Calculated properties

| Crystal | Case | Method | Remark | Zn 2p3/2 BE shift from the substrate signal [eV] | ΔBE_initial(Zn 2p3/2) vs. substrate peak [eV] | Final-state component of the Zn 2p3/2 CLS (referenced to the substrate line) [eV] |
|---|---|---|---|---|---|---|
| bare a-InGaZnO4 surface | surface Zn atom (bonded to 3 O, and to Cl of the adsorbate; 1.7 Å below the adsorbate-free surface's top heavy atom) beside intact adsorbed Si2Cl6, coverage = 0.86/nm2 | r2SCAN ΔSCF on r2SCAN+rVV10 geometries | its lab check passed, but had no case like this; one small patch, and a learned potential made the glass; at best metastable, as a reacted form is lower | 0.48 | 0.46 | 0.02 |